First-principles data

Within r²SCAN+rVV10, a free-standing (-111) film of 6 cation layers cut from monoclinic (P21/c) Hf0.5Zr0.5O2 (Hf and Zr in alternate planes, bare, doped with 2 La for Hf and 1 O vacancy per 44 Å² cell, dopants in the outermost cation layer) (remark: not checked against measurements) is found to have an average bond-vector distortion on doping, cation layer 1 counted from the dopant side of 0.55 Å, an average bond-vector distortion on doping, cation layer 2 counted from the dopant side of 0.09 Å, an average bond-vector distortion on doping, cation layer 3 counted from the dopant side of 0.02 Å, an average bond-vector distortion on doping, cation layer 4 counted from the dopant side of 0.01 Å, an average bond-vector distortion on doping, cation layer 5 counted from the dopant side of 0.00 Å and an average bond-vector distortion on doping, cation layer 6 counted from the dopant side of 0.00 Å.
Within r²SCAN+rVV10, an isolated slab with 6 metal-atom layers built from bulk antipolar Pbca Hf<sub>0.5</sub>Zr<sub>0.5</sub>O<sub>2</sub> in the (001) orientation (indexed on a 10.0 × 5.2 × 5.1 Å cell, Hf and Zr in alternate planes, bare, doped with 1 Ti for Hf per 53 Å² cell, dopants in the outermost cation layer) (remark: not checked against measurements) is found to have an average bond-vector distortion on doping, cation layer 1 counted from the dopant side of 0.11 Å, an average bond-vector distortion on doping, cation layer 2 counted from the dopant side of 0.02 Å, an average bond-vector distortion on doping, cation layer 3 counted from the dopant side of 0.01 Å, an average bond-vector distortion on doping, cation layer 4 counted from the dopant side of 0.00 Å, an average bond-vector distortion on doping, cation layer 5 counted from the dopant side of 0.00 Å and an average bond-vector distortion on doping, cation layer 6 counted from the dopant side of 0.00 Å.
a free-standing (100) film of 6 cation layers cut from polar orthorhombic (Pca21) Hf0.5Zr0.5O2 (polar axis c, Hf and Zr in alternate planes, 1×2 cell, bare, doped with 1 N for O and 1 F for O per 51 Å² cell, dopants in the outermost cation layer at the face with the lower vacuum level before doping) was studied in r²SCAN+rVV10 (remark: not checked against measurements; the doped film is only metastable), where its mean bond-vector displacement upon doping in cation plane 1, counted from the undoped film's higher-vacuum-level face equals 0.01 Å, its mean bond-vector displacement upon doping in cation plane 2, counted from the undoped film's higher-vacuum-level face equals 0.01 Å, its mean bond-vector displacement upon doping in cation plane 3, counted from the undoped film's higher-vacuum-level face equals 0.02 Å, its mean bond-vector displacement upon doping in cation plane 4, counted from the undoped film's higher-vacuum-level face equals 0.04 Å, its mean bond-vector displacement upon doping in cation plane 5, counted from the undoped film's higher-vacuum-level face equals 0.16 Å and its mean bond-vector displacement upon doping in cation plane 6, counted from the undoped film's higher-vacuum-level face equals 0.25 Å.
Within r²SCAN+rVV10, an unsupported 6-cation-layer Hf<sub>0.5</sub>Zr<sub>0.5</sub>O<sub>2</sub> (101) slab cleaved from the tetragonal P42/nmc phase (orientation referred to a 3.6 × 3.6 × 5.2 Å cell, alternate Hf and Zr planes, clean slab, 1 Ba replacing Hf and 1 O vacancy per 45 Å² lateral cell, dopants at the surface cation layer) (remark: not checked against measurements; the doped film is only metastable) is found to have an average bond-vector distortion on doping, cation layer 1 counted from the dopant side of 0.60 Å, an average bond-vector distortion on doping, cation layer 2 counted from the dopant side of 0.27 Å, an average bond-vector distortion on doping, cation layer 3 counted from the dopant side of 0.10 Å, an average bond-vector distortion on doping, cation layer 4 counted from the dopant side of 0.03 Å, an average bond-vector distortion on doping, cation layer 5 counted from the dopant side of 0.01 Å and an average bond-vector distortion on doping, cation layer 6 counted from the dopant side of 0.02 Å.